Computed values

r2SCAN gives a Si vacancy near the interface of nitrided SiO₂ on the polar faces of 4H-SiC (d = 3.2 Å into 4H-SiC, interface 1, 4H-SiC (0001) (Si face)/nitrided SiO₂) (remark: one site in one model; the same calculation in HSE06 missed its lab check) an ε(-2/-3) − E_VBM, 4H-SiC of 2.41 eV.
HSE06-D3(BJ) gives the band of the Si-O stretch of OH bonded to Hf and Si (one mode per cell) at the reacting site after the step O-HfCl3* + H2Se → O-HfCl2(SeH)* + HCl (earlier: HfCl4 binds at O-H and loses Cl as HCl) on α-cristobalite SiO2(101) with 4.9 single silanols per nm² (1.6 nm² cell) (remark: the product may have lower forms) a mean bond distance of the stretching bonds of 1.675 angstrom.
r2SCAN ΔSCF on r2SCAN+rVV10 geometries gives a surface Hf atom (bonded to 6 O, and to N of the adsorbate; 1.1 Å below the adsorbate-free surface's top heavy atom; one of 2 alike) beside the adsorbed product of the step Hf(NMe2)3* → Hf(NMe2)2* + NMe2* (earlier: Hf(NMe2)4 dissociates at its bond to NMe2) on clean monoclinic HfO₂(1̄11) slab (surface coverage 0.76 nm⁻²) (remark: its lab check passed, but had no case like this; the product may have lower forms; less sure for a transition metal in a compound) a Hf 4f7/2 core-level shift with respect to the substrate line of -0.29 eV, a Hf 4f7/2 core-level shift excluding final-state screening, relative to the same line of the substrate of -0.28 eV and a final-state term of ΔE_B(Hf 4f7/2) relative to the substrate peak of -0.01 eV.
HSE06 gives a complex of an oxygen-site vacancy and a hafnium-on-lanthanum substitution (V_O–Hf_La) in A-type lanthana (charge 0, spin 1/2, on the O site with 4 La at a mean 2.39 Å, about Cs symmetry, nucleus: La with 7 O at 2.37 to 2.78 Å, 3.86 Å from the atom with the most spin) (remark: hardly checked against measurements for such a metal; this charge is never the stable one; the orbital term is left out, and may be large; the isotropic part lacks core polarization) an isotropic hyperfine constant a_iso of ¹³⁹La of -9.50 MHz and a b(¹³⁹La) (A∥ = a_iso + 2b) of 2.24 MHz.
HSE06-D3(BJ)//r2SCAN+rVV10 predicts that the reaction Zn* + DME(g) → Zn(DME)* (DME = 1,2-dimethoxyethane) at a top Zn atom (originally bonded to 5 F) on ZnF₂(110) surface (A = 1.65 nm² per surface cell) (remark: not checked against measurements) has a ligand uptake energy (negative = exothermic) of -1.76 eV.
r2SCAN+rVV10 gives the reaction P-O + H2S → P-SH + H-O of one molecule with one P-O bond in borophosphosilicate glass (BPSG) with 3 B and 2 P atoms per 14 Si atoms (Si₂₈B₆P₄O₇₅ cell) (avg. over 3 typical bond sites) (remark: this method missed its lab check on reaction energies; the glass is a bond-switching model) an energy of the product minus that of the free molecule plus the empty glass of 0.62 eV.
r2SCAN+rVV10 predicts that the reaction O(surface) + Br2(g) → 2 Br(surface) + 1/2 O2(g) on m-WO₃(001), clean before modification, with 5.5 O nm⁻² converted to 2 Br each (A = 1.08 nm² per surface cell) (remark: not checked against measurements; a rebuilt layer, which a real surface needn't reach) has an average reaction energy from zero to this coverage of 1.17 eV.
r2SCAN predicts that Mg on Zn's site in ZnTe in F-43m (neutral) has an off-center displacement of Mg of 0.00 angstrom.
DD-PBE0 on HSE06 geometries gives a complex of interstitial hydrogen and a hafnium-on-aluminum substitution (Hᵢ–Hf_Al) in alpha-aluminum oxide in R3̄c (charge +1, spin 1/2, about C1 symmetry, nucleus: Hf with 1 H at 1.92 Å and 6 O at 1.99 to 2.11 Å, part of the defect, 1.92 Å from the atom with the most spin) (remark: this charge is never the stable one; the isotropic part lacks core polarization) an A_iso(¹⁷⁷Hf) of 55.6 MHz and an axial part (A∥ − A_iso)/2 of the ¹⁷⁷Hf hyperfine tensor of 15.7 MHz.
rev-vdW-DF2 predicts that CH₃CH(CH₃)OH* → CH₃CH(CH₂)OH* + H* on Ir(111) with 2.5 Me-amd per nm² (1.61 nm² cell, Me-amd: N,N'-dimethylacetamidinate) (remark: this method missed its lab check on clean surfaces' barriers) has an E_a from the adsorbed reactant of 1.03 eV.
HSE06 gives interstitial O in amorphous In-Ga-Zn oxide (In:Ga:Zn = 1:1:2) (mean over sites) (remark: a learned potential made the glass; not checked against measurements; it may sooner change its charge at most sites; a lower hop is often missed) a lowest single-hop barrier (charge 0, the O-O bond passes to another pair of O) of 1.45 eV.
harmonic transition-state theory on r2SCAN+rVV10//rev-vdW-DF2 predicts that the reaction Mo(N(CH₃)₂)4* → Mo(N(CH₃)₂)3* + N(CH₃)₂* on Mo(321) precovered with 10.8 H per nm² (lateral cell area: 1.67 nm²) (remark: the same calculation in rev-vdW-DF2 missed its lab check on clean surfaces' barriers; may be too fast, as any rise to the separated fragments isn't counted) has a log₁₀ of the forward rate constant k_f (s⁻¹) at 200 °C of 10.2, a log₁₀ of the forward rate constant k_f (s⁻¹) at 300 °C of 10.6, a log₁₀ of the forward rate constant k_f (s⁻¹) at 400 °C of 10.9 and a decadic logarithm of the reactive sticking coefficient at 300 °C in the absence of blocking by the layer of 0.0.